bare tungsten(110), reaction Hf(NEtMe)4 → C12H31HfN4* + H* (by C-H scission; Hf(NEtMe)4 = tetrakis(ethylmethylamido)hafnium) at a full inhibitor layer of ethanol (bound by EtOH → C2H5O* + ½ H2; 6.7 per nm²), 1.48 nm² cell, gas at 10 Pa by transition-state theory on r²SCAN+rVV10 (remark: not checked against measurements; an unconfirmed saddle; assumes that the H is carried off; the inhibitors move aside, over an unknown barrier; with estimated vibrations) → log10 of the net rate per site in s⁻¹, ignoring competing reactions (150 °C) -27.2, log10 of the net rate per site in s⁻¹, ignoring competing reactions (250 °C) -23.4, log10 of the net rate per site in s⁻¹, ignoring competing reactions (350 °C) -20.8
chlorine substituted for scandium at the coincidence-site-lattice (CSL) interface of Al3Sc(111) and Ru(0001), substituting on the most open Sc site, one solute atom per 0.87 nm², matched at 3:13 surface cells, rotated by 16.1°, Ru strained by 2.7% and 2.7% by r2SCAN (remark: not checked against measurements; an idealized interface, with no sites tried inside the Ru; the solute relaxes over 1 Å off that site) → segregation energy from a substitutional site in bulk Al3Sc (negative if bound) -0.57 eV
hydrogenated amorphous silicon carbon nitride (SiCN:H) with 39 at.% H (model composition Si36N22C28H54), reaction Si-H + HBr → Si-Br + H2 of one molecule with one Si-H bond, at one 1.5 Å bond picked for a low transition state, with the attacked Si bonded to 1 H, 2 N and 1 C, and the leaving H to 1 Si by PBE0-D3(BJ) on r²SCAN+rVV10 geometries (remark: the glass is a bond-switching model) → calculated gap of the cell at Γ (before the molecule comes) 5.49 eV, calculated gap of the cell at Γ (with the molecule beside it, before it reacts) 5.54 eV, calculated gap of the cell at Γ (at the transition state) 4.75 eV, calculated gap of the cell at Γ (in the product) 5.53 eV
amorphous InGaZnO4 generated with a cooling rate of 270 K/ps, O atom (bonded to 3 In and 1 Zn at 1.99 to 2.37 Å), defect-free, quenched sample 3 by LAK on r²SCAN geometries (remark: such values missed their lab check; a learned potential made the glass) → quadrupole coupling C_Q of ¹⁷O -2.33 MHz
cubic Rh in Fm-3m, 1/2⟨110⟩ edge dislocation with an F interstitial, Burgers vector 1/2⟨110⟩, line along ⟨112⟩, glide plane (111), one defect per 9.3 Å of line by RPBE on PBEsol geometries (remark: the same calculation in r2SCAN missed its lab check in other metals) → binding energy to the dislocation (positive if they attract) 2.17 eV
c-In2O3, Pb incorporated on the In sublattice, on the 24d site with 6 O neighbours at a mean 2.19 Å, with the pure elements as reservoirs by HSE06 (remark: not checked against measurements) → formation energy with Fermi level in mid gap 1.24 eV, most stable charge with Fermi level in mid gap 1 e, formation energy with Fermi level at valence band top (charge +1) -0.07 eV
diamond cubic Si in Fd-3m, C on Si's site next to Sb on Si's site, charge 0, spin 1/2, about C3v symmetry, nucleus: Sb with 3 Si at 2.57 to 2.58 Å and 1 C at 2.58 Å, part of the defect, 2.58 Å from the atom with the most spin by DD-PBE0 on HSE06 geometries (remark: the isotropic part lacks core polarization) → isotropic ¹²¹Sb hyperfine coupling a 2657 MHz, axial ¹²¹Sb hyperfine coupling b (A∥ = a + 2b) 44.0 MHz
amorphous gallium-zinc oxide (1:5 Ga:Zn), Zn atom (bonded to 4 O; 3.12 Å from the defect) at interstitial H (charge -1; as a hydroxyl; nearest metals Zn at 2.4 Å, Zn at 2.4 Å, Zn at 2.6 Å, Zn at 2.6 Å and Zn at 2.7 Å) by LAK on r²SCAN geometries (remark: such values missed their lab check; a learned potential made the glass; metals trap two of the electrons, and in HSE06 such forms are almost never as stable as charge +1; includes a lasting rearrangement of the glass) → quadrupole coupling C_Q of ⁶⁷Zn 24.1 MHz
Al_Sc substitution at the Σ5 (310)[001] STGB in Cu3Au-type Al3Sc, 1.89 solute atoms per nm² by r²SCAN + Landauer transport (remark: this method missed its lab check on pure metals' clean boundaries; may not be converged) → specific resistance added to the clean boundary's -0.12 fΩ m², specific resistance 1.68 fΩ m², mean electron reflection probability 49.2 %, Landauer conductance per area 0.2937 ×10¹⁵ S/m²
amorphous Si3N4 with 4.3×10¹⁴ cm⁻² NH2 and 4.3×10¹⁴ cm⁻² NH, reaction N-H* + Mo(NtBu)2(NMe2)2 → N-Mo(NtBu)2(NMe2)* + HNMe2 (Mo(NtBu)2(NMe2)2 = bis(tert-butylimido)bis(dimethylamido)molybdenum) at a full inhibitor layer of acetic acid (bound by AcOH + NH2* → C2H3O2* + NH3; 4.3 per nm²), less one molecule per cell,, 1.16 nm² cell by optB88-vdW//r²SCAN+rVV10 (remark: not checked against measurements; an unconfirmed saddle; its edge-sharing tetrahedra may be unusually reactive; one patch of a glass that a learned potential made; the slab has a lower form) → transition-state energy (relative to the separated reactants) 0.28 eV, activation barrier (from the adsorbed state) 1.55 eV, shift of the transition-state energy by the inhibitor (inhibited less uninhibited surface, each at its best site) 0.85 eV
wurtzite Al0.67Sc0.33N containing 8.33 at.% yttrium relative to total cations, (0001) film at 0% biaxial strain, one quasi-random Al28Sc16Y4N48 cell, uniform polarization reversal through the layered hexagonal structure by HSE06 on r²SCAN+rVV10 geometries → calculated band gap (at the transition state) 2.2 eV
amorphous indium-gallium oxide (1:1 In:Ga), Ga atom (bonded to 5 O at 1.87 to 2.00 Å), defect-free, quenched sample 2 by r2SCAN (remark: such values missed their lab check; a learned potential made the glass) → quadrupole coupling C_Q of ⁷¹Ga 30.1 MHz, field-gradient asymmetry η 0.24
clean TiN(100), tetrakis(dimethylamido)molybdenum adsorbed on a full inhibitor layer of acetylacetone (enol) (bound by Hacac → C5H7O2* + ½ H2; 3.4 per nm²), less one molecule per cell,, 1.78 nm² cell by r²SCAN+rVV10 (remark: not checked against measurements) → molecular adsorption energy (negative if bound) -0.69 eV
gaseous Rh(NMe2), name: (dimethylamido)rhodium by ωB97M-V//ωB97X-D3(BJ) (remark: the singlet is spin-contaminated, so the true gap is probably about twice this) → electronic energy of the singlet relative to the triplet 0.19 eV
L12 InZr3 by RPBE + Boltzmann transport with electron-phonon scattering (remark: the same calculation in r2SCAN missed its lab check on Hall coefficients for a constant mean free path) → ordinary weak-field Hall coefficient at 295 K (negative if electron-like) 1.71 ×10⁻¹⁰ m³/C, phonon-limited Hall mobility at 295 K 5.2 cm²/(V s)
an O vacancy near the interface of Al2O3 on cation-terminated In0.5Ga0.5As(001), 5.8 Å into the amorphous Al2O3 from interface 2, the lower cation-terminated (001) face of In0.5Ga0.5As against Al2O3, at a site bonded to 3 Al by HISS (remark: one site in one model; a metastable level in HSE06; a nearby site is lower; a lower state of another sort isn't counted; not converged with the cell's size; a lower structure may be missing; the same calculation in HSE06 missed its lab check) → transition level above valence band of In0.5Ga0.5As (+2/+1) 0.79 eV
amorphous oxide with a metal composition of In:Ga:Zn = 10:1:1, O atom (bonded to 3 In; to 3 In and 1 Zn without the defect; 2.61 Å from the defect) at an O vacancy (charge +2; the missing O was bonded to 3 In; nearest metals In at 1.9 Å, In at 2.2 Å, In at 2.6 Å, In at 3.5 Å and In at 3.7 Å) by LAK on r²SCAN geometries (remark: such values missed their lab check; a learned potential made the glass; the structure isn't a minimum in HSE06; includes a lasting rearrangement of the glass) → quadrupole coupling C_Q of ¹⁷O 4.37 MHz
clean (010) face of orthorhombic NiSi (Pnma, shortest axis b), surface Si atom (bonded to 4 Ni, and to N of the adsorbate; 0.2 Å above the adsorbate-free surface's top heavy atom) beside intact adsorbed N2O, coverage 0.89 per nm² by PBEsol ΔSCF on r²SCAN+rVV10 geometries (remark: its lab check passed, but had no case like this; the thin slab distorts; the surface is metastable, as it has a lower form; at best metastable, as a reacted form is lower; a bond of the surface opens) → core-level Si 2p3/2 binding energy (from the Fermi level, calibrated to one measured line) 99.80 eV, core-level Si 2p3/2 binding-energy shift (relative to the substrate's own line) 0.03 eV
a-HfO2 with OH coverage of 6.7 nm⁻², N atom (bonded to 2 C and Zr; one of 2 alike) of intact adsorbed Zr(NMe2)4, coverage 0.84 per nm² by r²SCAN+rVV10 (remark: one small patch, and a learned potential made the glass; at best metastable, as a reacted form is lower; a bond of the surface opens) → bond length N-C 1.45 Å, bond length N-Zr 2.09 Å, height above the adsorbate-free surface's top heavy atom 3.6 Å
orthorhombic O3PbZr in Pbam, Cd incorporated on the Pb sublattice, on the 4h site with 8 O neighbours at a mean 2.73 Å by HSE06 (remark: the host's gap is unsure) → transition level above valence band (+2/0) 0.47 eV, transition level below conduction band (+2/0) 3.41 eV, transition level above valence band (0/-2) 3.11 eV, transition level below conduction band (0/-2) 0.77 eV
gas-phase reaction Al(CH3O)(CH3)2 → AlH(CH3)2 + HCHO by rev-vdW-DF2//PBE0-D3(BJ) (remark: the same calculation in ωB97M-V missed its lab check on main-group barriers; the saddle lies below the separated products) → activation enthalpy at 298 K (one step) 174.8 kJ/mol
α-quartz O2Si, C incorporated on the O sublattice, charge -1, C1 symmetry, atom: the defect's C, with 2 Si as neighbours by PBEsol at r²SCAN's lattice → single-atom (Einstein) wavenumber (stiffest axis, with all other atoms held) 993 cm-1
the reaction cyclo[C(CH2CH3)CH2CH2CH2CH2CH]* → cyclo[C(CH2CH3)CH2CH2CH2CHCH]* + H* on Mo(321) by RPBE//rev-vdW-DF2 (remark: not checked against measurements) → reaction energy (each species adsorbed separately) -0.83 eV
gas-phase ion-pair formation e⁻ + AlMe2(SiCl3) → AlMe2⁺ + SiCl3⁻ + e⁻ by B2GP-PLYP-D3(BJ)//ωB97X-D3(BJ) (remark: not checked against measurements) → thermochemical threshold energy at 0 K 6.43 eV
cubic InP in F-43m, substitutional Y solute on the In site at a coherent (111) twin boundary, a rotation twin, charge 0 by r²SCAN (VASP) → relaxation volume (far from the fault) 10.0 Å³
interstitial H near the interfaces of the HfO2/SiO2 stack on Si(110), 2.3 Å into the amorphous HfO2 from interface 3, the second interface of SiO2 with HfO2, bonded to 1 O at charge +1, bonded to 3 Hf at charge -1, Fermi level at the VBM of Si, against H2 molecules by HISS (remark: one site in one model; its depth differs with its charge; not checked against measurements) → formation energy (charge +1) -0.93 eV
Hf-O bond breaking by H2O, with assistance from NH3, in the water-solvated Hf(OH)3-OHf(OH)3 cluster model of HfO2, 3 further explicit waters, etchant at 1 mol/L, hydrolysis by LC-ωPBE-D3(BJ)/SMD//B3LYP-D4 (remark: this method missed its lab check; the change with temperature is unreliable; the metal has fewer neighbors than in many solids, so may react far more easily than its film; the metal may hold too few waters; ωB97M-V's barriers on metals are below measured ones; forms with a further bridge, which can be much lower, were left out) → log10 of the Eyring rate per bond in s⁻¹ (80 °C, 1 mol/L of etchant) 4.1
one Pb atom on suspended single-layer 1H-WSe2 with two vertically aligned Se vacancies, one per face by HSE06+rVV10 on r²SCAN+rVV10 geometries (remark: the same calculation in r2SCAN+rVV10 missed its lab check) → binding energy (at its deepest site, against the free atom, positive if bound) 3.01 eV, energy relative to the free atom (at the transition state for passing through) 0.30 eV, energy relative to an adatom on the pristine sheet (at its deepest site) -2.06 eV, energy relative to an adatom on the pristine sheet (at the transition state for passing through) 1.25 eV
CH3CH(CH3)NC(CH3)(O)NCH(CH3)CH3* + O* → CH3CH(CH3)NC(CH3)(O)NC(CH3)CH3* + OH* step on the (0001) surface of Co by r²SCAN+rVV10//rev-vdW-DF2 (remark: the same calculation in rev-vdW-DF2 missed its lab check; its magnetic state may differ from rev-vdW-DF2's) → activation barrier from the separately adsorbed reactants 1.43 eV
Rh–Os pair (neutral atoms, isolated), lowest electronic state found, spin-unrestricted by scalar-relativistic r²SCAN (remark: spin-contaminated, so the true ground state's may differ) → net number of unpaired spins (0.4 Å apart) 3, net number of unpaired spins (0.8 Å apart) 3
amorphous oxide with a metal composition of In:Ga:Zn = 5:1:3, O atom (bonded to 3 In; 3.08 Å from the defect) at an O vacancy holding one H (charge +1; as H on metal; the missing O was bonded to 3 In and 1 Zn; nearest metals In at 2.0 Å, In at 2.2 Å, Zn at 2.2 Å, In at 2.7 Å and In at 3.5 Å) by HSE06 on r²SCAN geometries (remark: such values missed their lab check; a learned potential made the glass; the sign means little, as η is near 1) → quadrupole coupling C_Q of ¹⁷O -2.98 MHz
sinoite (N2OSi2), interstitial Au atom by DD-RSH-CAM (remark: this charge state isn't settled) → distance from the Au atom to its nearest neighbour, Si (charge -3) 2.57 Å